DFT results

* isolated neutral F–Zn diatomic system, lowest electronic state found, relative to the separate atoms: scalar-relativistic MP2 (remark: not checked against measurements) interaction energy ΔE_int at 0.45 Å 719.7 eV, interaction energy ΔE_int at 0.5 Å 518.8 eV, interaction energy ΔE_int at 0.6 Å 287.7 eV, interaction energy ΔE_int at 0.7 Å 170.3 eV, interaction energy ΔE_int at 0.8 Å 104.1 eV, interaction energy ΔE_int at 0.9 Å 61.74 eV
* isolated neutral Ni–Re diatomic system, lowest electronic state found, relative to the separate atoms: scalar-relativistic ωB97M-V (remark: not checked against measurements; lacks spin-orbit coupling, which matters here) interaction energy ΔE_int at 1.6 Å 6.188 eV, interaction energy ΔE_int at 1.8 Å 1.348 eV, interaction energy ΔE_int at 2 Å -0.317 eV
* isolated neutral Ni–Os diatomic system, lowest electronic state found, relative to the separate atoms: scalar-relativistic CCSD(T) (remark: not checked against measurements) interaction energy ΔE_int at 0.35 Å 7548.9 eV, interaction energy ΔE_int at 0.9 Å 239.8 eV
* isolated neutral K–Ni diatomic system, lowest electronic state found, relative to the separate atoms: scalar-relativistic CCSD(T) (remark: not checked against measurements) interaction energy ΔE_int at 0.2 Å 9998.8 eV, interaction energy ΔE_int at 0.25 Å 6196.9 eV, interaction energy ΔE_int at 0.3 Å 3982.5 eV, interaction energy ΔE_int at 0.35 Å 2670.1 eV, interaction energy ΔE_int at 0.4 Å 1870.9 eV, interaction energy ΔE_int at 0.45 Å 1363.5 eV
* an isolated pair of neutral Cr and La atoms, lowest electronic state found, relative to the separate atoms: scalar-relativistic PBE0 (remark: not checked against measurements) interaction energy ΔE_int at 0.3 Å 8379.8 eV, interaction energy ΔE_int at 0.35 Å 5656.6 eV, interaction energy ΔE_int at 0.4 Å 3973.7 eV, interaction energy ΔE_int at 0.45 Å 2840.5 eV, interaction energy ΔE_int at 0.5 Å 2030.4 eV, interaction energy ΔE_int at 0.6 Å 1089.4 eV
* isolated neutral Ti–In diatomic system, lowest electronic state found, relative to the separate atoms: scalar-relativistic CCSD(T) (remark: not checked against measurements) interaction energy ΔE_int at 0.3 Å 7172.5 eV, interaction energy ΔE_int at 0.35 Å 4829.4 eV, interaction energy ΔE_int at 0.4 Å 3383.3 eV, interaction energy ΔE_int at 0.45 Å 2447.2 eV, interaction energy ΔE_int at 0.5 Å 1821.6 eV, interaction energy ΔE_int at 0.6 Å 1029.7 eV
* isolated neutral Mn–Ir diatomic system, lowest electronic state found, relative to the separate atoms: scalar-relativistic LDA (remark: not checked against measurements; lacks spin-orbit coupling, which matters here) interaction energy ΔE_int at 1.6 Å 0.396 eV, interaction energy ΔE_int at 1.8 Å -3.549 eV, interaction energy ΔE_int at 2 Å -4.455 eV
* an isolated pair of neutral B and Cl atoms, lowest electronic state found, relative to the separate atoms: scalar-relativistic r2SCAN (remark: not checked against measurements) interaction energy ΔE_int at 0.3 Å 922.3 eV, interaction energy ΔE_int at 0.35 Å 641.5 eV, interaction energy ΔE_int at 0.4 Å 457.9 eV, interaction energy ΔE_int at 0.45 Å 335.8 eV, interaction energy ΔE_int at 0.5 Å 253.2 eV, interaction energy ΔE_int at 0.6 Å 155.4 eV
* isolated neutral Te–Tl diatomic system, lowest electronic state found, relative to the separate atoms: scalar-relativistic CCSD(T) (remark: not checked against measurements; lacks spin-orbit coupling, which matters here) interaction energy ΔE_int at 1.2 Å 150.4 eV, interaction energy ΔE_int at 1.3 Å 97.32 eV, interaction energy ΔE_int at 1.4 Å 63.37 eV, interaction energy ΔE_int at 1.5 Å 41.30 eV, interaction energy ΔE_int at 1.6 Å 26.71 eV, interaction energy ΔE_int at 1.8 Å 10.37 eV
* isolated neutral N–I diatomic system, lowest electronic state found, relative to the separate atoms: scalar-relativistic ωB97M-V (remark: not checked against measurements) interaction energy ΔE_int at 1.1 Å 42.51 eV, interaction energy ΔE_int at 1.2 Å 24.88 eV, interaction energy ΔE_int at 1.3 Å 13.77 eV, interaction energy ΔE_int at 1.4 Å 6.927 eV, interaction energy ΔE_int at 1.5 Å 2.804 eV, interaction energy ΔE_int at 1.6 Å 0.398 eV
* isolated neutral Mo–Ta diatomic system, lowest electronic state found, relative to the separate atoms: scalar-relativistic Hartree-Fock (remark: not checked against measurements) interaction energy ΔE_int at 0.8 Å 610.1 eV, interaction energy ΔE_int at 0.9 Å 362.4 eV, interaction energy ΔE_int at 1 Å 217.4 eV
* isolated neutral Ir–Bi diatomic system, lowest electronic state found, relative to the separate atoms: scalar-relativistic LDA (remark: not checked against measurements; lacks spin-orbit coupling, which matters here) interaction energy ΔE_int at 1.2 Å 155.8 eV, interaction energy ΔE_int at 1.3 Å 100.3 eV, interaction energy ΔE_int at 1.4 Å 63.84 eV, interaction energy ΔE_int at 1.5 Å 39.06 eV, interaction energy ΔE_int at 1.6 Å 22.64 eV, interaction energy ΔE_int at 1.8 Å 4.982 eV
* isolated neutral Be–Sr diatomic system, lowest electronic state found, relative to the separate atoms: scalar-relativistic MP2 (remark: not checked against measurements; less sure, as one determinant describes the pair poorly) interaction energy ΔE_int at 1.2 Å 20.89 eV, interaction energy ΔE_int at 1.3 Å 15.07 eV, interaction energy ΔE_int at 1.4 Å 11.24 eV, interaction energy ΔE_int at 1.5 Å 8.670 eV, interaction energy ΔE_int at 1.6 Å 6.898 eV, interaction energy ΔE_int at 1.8 Å 4.672 eV
* isolated neutral P–S diatomic system, lowest electronic state found, relative to the separate atoms: scalar-relativistic MP2 (remark: not checked against measurements) interaction energy ΔE_int at 0.125 Å 11998.1 eV, interaction energy ΔE_int at 0.15 Å 8767.6 eV, interaction energy ΔE_int at 0.2 Å 5073.7 eV, interaction energy ΔE_int at 0.25 Å 3188.6 eV, interaction energy ΔE_int at 0.3 Å 2156.8 eV, interaction energy ΔE_int at 0.35 Å 1559.3 eV
* isolated neutral Se–Os diatomic system, lowest electronic state found, relative to the separate atoms: scalar-relativistic r2SCAN (remark: not checked against measurements) interaction energy ΔE_int at 0.8 Å 526.6 eV, interaction energy ΔE_int at 0.9 Å 323.2 eV, interaction energy ΔE_int at 1 Å 201.6 eV
* isolated neutral Be–W diatomic system, lowest electronic state found, relative to the separate atoms: scalar-relativistic Hartree-Fock (remark: not checked against measurements; lacks spin-orbit coupling, which matters here) interaction energy ΔE_int at 0.7 Å 162.7 eV, interaction energy ΔE_int at 0.8 Å 99.83 eV, interaction energy ΔE_int at 0.9 Å 62.17 eV, interaction energy ΔE_int at 1 Å 39.64 eV, interaction energy ΔE_int at 1.1 Å 26.25 eV, interaction energy ΔE_int at 1.2 Å 18.29 eV
* isolated neutral Ca–Sr diatomic system, lowest electronic state found, relative to the separate atoms: scalar-relativistic CCSD(T) (remark: not checked against measurements) interaction energy ΔE_int at 0.9 Å 215.3 eV, interaction energy ΔE_int at 1 Å 144.0 eV, interaction energy ΔE_int at 1.1 Å 99.90 eV, interaction energy ΔE_int at 1.2 Å 70.39 eV, interaction energy ΔE_int at 1.3 Å 50.38 eV, interaction energy ΔE_int at 1.4 Å 36.54 eV
* an isolated pair of neutral Ne and Pt atoms, lowest electronic state found, relative to the separate atoms: scalar-relativistic r2SCAN (remark: not checked against measurements; lacks spin-orbit coupling, which matters here) interaction energy ΔE_int at 0.9 Å 138.5 eV, interaction energy ΔE_int at 1 Å 86.30 eV, interaction energy ΔE_int at 1.1 Å 53.36 eV, interaction energy ΔE_int at 1.2 Å 32.66 eV, interaction energy ΔE_int at 1.3 Å 19.83 eV, interaction energy ΔE_int at 1.4 Å 12.01 eV
* isolated neutral Cl–Y diatomic system, lowest electronic state found, relative to the separate atoms: scalar-relativistic Hartree-Fock (remark: not checked against measurements) interaction energy ΔE_int at 1.8 Å 2.067 eV, interaction energy ΔE_int at 2 Å -1.986 eV, interaction energy ΔE_int at 2.2 Å -3.691 eV
* an isolated pair of neutral Mn and Cd atoms, lowest electronic state found, relative to the separate atoms: scalar-relativistic ωB97M-V (remark: not checked against measurements) interaction energy ΔE_int at 2.2 Å 1.885 eV, interaction energy ΔE_int at 2.4 Å 0.950 eV, interaction energy ΔE_int at 2.6 Å 0.455 eV, interaction energy ΔE_int at 2.8 Å 0.194 eV, interaction energy ΔE_int at 3 Å 0.059 eV
* isolated neutral Na–Si diatomic system, lowest electronic state found, relative to the separate atoms: scalar-relativistic Hartree-Fock (remark: not checked against measurements) interaction energy ΔE_int at 0.35 Å 1027.2 eV, interaction energy ΔE_int at 0.4 Å 742.9 eV, interaction energy ΔE_int at 0.45 Å 560.2 eV, interaction energy ΔE_int at 0.5 Å 439.4 eV, interaction energy ΔE_int at 0.6 Å 277.0 eV, interaction energy ΔE_int at 0.7 Å 160.9 eV
* an isolated pair of neutral Kr and W atoms, lowest electronic state found, relative to the separate atoms: scalar-relativistic Hartree-Fock (remark: not checked against measurements) interaction energy ΔE_int at 0.35 Å 9075.0 eV, interaction energy ΔE_int at 0.4 Å 6215.9 eV, interaction energy ΔE_int at 0.45 Å 4390.1 eV, interaction energy ΔE_int at 0.5 Å 3144.7 eV, interaction energy ΔE_int at 0.6 Å 1646.9 eV, interaction energy ΔE_int at 0.7 Å 929.5 eV
* isolated neutral O–Mg diatomic system, lowest electronic state found, relative to the separate atoms: scalar-relativistic PBE0 (remark: not checked against measurements) interaction energy ΔE_int at 0.07 Å 12394.8 eV, interaction energy ΔE_int at 0.1 Å 7348.0 eV, interaction energy ΔE_int at 0.125 Å 5156.4 eV, interaction energy ΔE_int at 0.15 Å 3805.5 eV, interaction energy ΔE_int at 0.2 Å 2302.1 eV, interaction energy ΔE_int at 0.25 Å 1507.5 eV
* isolated neutral K–Re diatomic system, lowest electronic state found, relative to the separate atoms: scalar-relativistic ωB97M-V (remark: not checked against measurements) interaction energy ΔE_int at 0.7 Å 617.9 eV, interaction energy ΔE_int at 0.8 Å 371.6 eV, interaction energy ΔE_int at 0.9 Å 228.6 eV